Compound; System; Functional; Result
second intermediate in the aqueous cleavage of the Ge-Ge bond of Ge(OH)2F-GeH3 (a cluster model of germanium) by HF2⁻; "3 further explicit waters, etchant at 1 mol/L, associative path; at this point: adduct"; B3LYP-D4/C-PCM; Ge-Ge distance (bond to the leaving group) 2.448 Å
the transition state in the aqueous oxidation of the Ge-Ge bond of Ge(OGeH3)(GeH3)2-GeH3 (a cluster model of germanium under its native oxide) by H2O2; "3 further explicit waters, etchant at 1 mol/L, one-step oxidation; at this point: 2 Ge-O bonds form, Ge-Ge breaks and O-O breaks"; B3LYP-D4/C-PCM; "Ge-Ge distance (bond to the leaving group) 2.552 Å; magnitude of the imaginary frequency 498 cm-1; Ge-O distance (forming bond) 2.114 Å; angle between the forming bond and the bond to the leaving group 63 degrees"
second transition state in the aqueous oxidation of the Ge-Ge bond of GeH(OH)2-GeH3 (a cluster model of germanium) by H2SO5; "3 further explicit waters, etchant at 1 mol/L, its parts already together, multistep oxidation; at this point: H transfer"; B3LYP-D4/C-PCM; "Ge-Ge distance (bond to the leaving group) 2.438 Å; magnitude of the imaginary frequency 322 cm-1"
intermediate in the aqueous cleavage of the Ge-Ge bond of GeH2(GeH3)-GeH3 (a cluster model of germanium) by OH⁻; "6 further explicit waters, etchant at 1 mol/L, direct path with no adduct; at this point: with the bond broken and a new group on the center"; B3LYP-D4/C-PCM; "Ge-Ge distance (bond to the leaving group) 4.230 Å; Ge-O distance (new bond) 1.841 Å; angle between the new bond and the bond to the leaving group 51 degrees"